DFT results

Gd<sub>2</sub>Mn<sub>2</sub>O<sub>7</sub> [No. 46]; HSE06; computed bandgap energy: 3.1 eV
ScPd<sub>3</sub> [No. 194], (10-10) facet; r²SCAN; surface energy γ: 1.6 J m⁻²
Cu<sub>6</sub>GaGe [No. 25], (021) facet; r²SCAN; surface energy γ: 1.1 J m⁻²
CuNbO<sub>3</sub> [No. 161]; r²SCAN (remark: no self-trapped carrier was found); E<sub>ST</sub> (electron): 0.00 eV
calcium tetrafluoroborate [No. 142]; r2SCAN+U, scaled to measurement; Mn²⁺ emission energy (r2SCAN+U): 2.49 eV
LiYTe<sub>2</sub> [No. 166], (0001) facet; r²SCAN; surface energy γ: 0.2 J m⁻²
Mg2Ni2Ta2O9 [P-3c1]; r2SCAN+U; computed E<sub>g</sub>^dir: 3.90 eV; computed E<sub>g</sub> (with SOC): 3.86 eV
BiW<sub>2</sub>S<sub>4</sub>Cl<sub>2</sub>F [No. 1]; HSE06; computed bandgap energy: 2.0 eV
Pt<sub>2</sub>Sc<sub>23</sub>Ga<sub>7</sub>O<sub>48</sub> [No. 1]; HSE06; computed E<sub>g</sub> (with SOC): 2.56 eV; ρ<sub>calc</sub>: 4.86 g/cm^3; formation energy ΔE<sub>cp</sub> relative to the most competing phases: 44 meV/atom
Ti<sub>7</sub>Pd<sub>11</sub>In<sub>2</sub> [No. 123]; r²SCAN; cell volume per atom: 16 Å³/atom
TlMg<sub>4</sub>Te<sub>30</sub>O<sub>65</sub> [No. 146], NSP calculation; r²SCAN; computed bandgap energy: 0.9 eV
Pb<sub>3</sub>CdI<sub>8</sub> [No. 156]; r2SCAN+rVV10; formation energy: -0.7 eV atom⁻¹